DFT results

compound & space group & system & theory & remark & result \\
\hline
vanadium(V) oxyfluoride & Cmc2$_{1}$ & - & r²SCAN+rVV10 & - & formation energy -2.88 eV/atom \\
epsilon-Cu3Sn & Pmmn & dilute Bi solute & r2SCAN meta-GGA & it replaces Sn; with a chemical potential of 0.0 eV for the replaced atom & heat of solution from its element 0.89 eV \\
NaHf$_{2}$(AsO$_{4}$)$_{3}$ & R$\bar{3}$c & Al$_{Hf}$ & r²SCAN with HSE06 band edges & further charges may be stable & unpaired electrons (charge 0) 1; unpaired electrons (charge -1) 0.00 \\
2H-aluminum nitride & - & As$_{N}$ & HSE06 hybrid DFT & - & emission width at 300 K (electron capture at charge +1) 0.60 eV \\
La2AgF8 & C2/m & (110) surface, ending in F over LaF, from the bulk band edges & HSE06 hybrid DFT & - & ionization potential 8.56 eV \\
barium calcium carbonate & P2$_{1}$/m & La$_{Ca}$, Δμ at the growth limit of lowest defect ΔH$_{f}$ & r²SCAN with HSE06 band edges & further charges may be stable & formation energy with Fermi level at valence band top (charge +1) -2.34 eV; formation energy with Fermi level at valence band top (charge 0) 2.59 eV; formation energy with Fermi level at valence band top (charge -1) 7.33 eV; formation energy with Fermi level at valence band top (charge -2) 13.09 eV; formation energy with Fermi level at valence band top (charge -3) 18.93 eV \\
YBO2Se & Cmc21 & O vacancy & DD-RSH-CAM & - & transition level above valence band (0/-1) 4.07 eV; transition level below conduction band (0/-1) 0.25 eV \\
CaCrO4 & I41/amd & C on O's site & r²SCAN with HSE06 band edges & further charges may be stable & zero phonon line (electron capture at charge +2) 1.92 eV; relaxation energy (electron capture at charge +2) 0.68 eV; mean phonon energy (electron capture at charge +2) 86 meV; lower bound on the Huang Rhys factor (electron capture at charge +2) 7.9; classical barrier to nonradiative capture (electron capture at charge +2) 0.56 eV; emission peak if radiative (electron capture at charge +2) 1.23 eV \\
Cu$_{2}$CdSnSe$_{3}$S & Cm & (010)-oriented surface, terminated by Cu$_{2}$Se$_{2}$ over CdSnSeS and, on the other side, terminated by CdSnSeS over Cu$_{2}$Se$_{2}$ & r2SCAN meta-GGA & - & mean surface energy 0.46 J/m²; mean tensile surface stress averaged over directions 0.6 N/m \\
NASICON NaSn$_{2}$(PO$_{4}$)$_{3}$ & R$\bar{3}$c & O$_{i}$, Δμ at the growth limit of lowest defect ΔH$_{f}$ & r²SCAN with HSE06 band edges & further charges may be stable & formation energy with Fermi level in mid gap 3.25 eV \\
BiSbS$_{3}$ & Pnma & random solid solution & HSE06 hybrid DFT & - & computed band gap with spin-orbit coupling 1.61 eV; computed gap bowing 0.18 eV; bowing with spin-orbit coupling 0.49 eV \\
magnesium cadmium zinc selenide (MgCdZn$_{2}$Se$_{4}$) & I$\bar{4}$2m & V$_{Se}$ & HSE06 hybrid DFT & - & transition level above valence band (+2/0) 1.32 eV; transition level below conduction band (+2/0) 1.11 eV \\